{"formula": "amorphous SiO2 with 4.1 OH/nm²", "case": "reaction Mo(CO)6 → Mo(CO)5* + CO at a full inhibitor layer of 2,2,6,6-tetramethyl-3,5-heptanedione (enol) (bound by Hthd + OH* → C11H19O2* + H2O; 1.4 per nm²), cell footprint 1.45 nm², gas pressure set to 10 Pa", "xc": "transition-state theory on r²SCAN+rVV10", "remark": "not checked against measurements; an unconfirmed saddle; one patch of a glass that a learned potential made; the reference layer relaxed to a lower form; the slab has a lower form; with estimated vibrations", "Arrhenius activation energy of the reaction from the adsorbed state at 250 °C [eV]": 1.72, "log₁₀ of the Arrhenius prefactor for the surface reaction starting from the adsorbed state, in s⁻¹, at 250 °C": 12.1, "lg(k/s⁻¹) for the reaction starting from the adsorbed state, 250 °C": -4.5, "lg(k_rev/s⁻¹), T = 250 °C": 6.6, "log10 γ (γ = reaction probability per collision) at 250 °C": -16.7}